Simulation summary

According to transition-state theory on optB88-vdW//r²SCAN+rVV10, the reaction Hf(NEtMe)4 → HfC12H32N4(H)* (in which the surface's O-H bond parts, with what it took from the surface in brackets; Hf(NEtMe)4 = tetrakis(ethylmethylamido)hafnium) at a full inhibitor layer of acetylacetone (enol) (bound by Hacac + OH* → C5H7O2* + H2O; 3.3 per nm²) on amorphous HfO2 with 6.7 OH per nm² (1.19 nm² cell, gas at 10 Pa) (remark: not checked against measurements; a product has no bond to the surface, and might desorb; crowded by its periodic images; one patch of a glass that a learned potential made; the product can fall back, so it assumes a further step that takes 1 s; with estimated vibrations) has a log10 of the net rate per site in s⁻¹, ignoring competing reactions (150 °C) of -22.3, a log10 of the net rate per site in s⁻¹, ignoring competing reactions (250 °C) of -21.5 and a log10 of the net rate per site in s⁻¹, ignoring competing reactions (350 °C) of -21.0.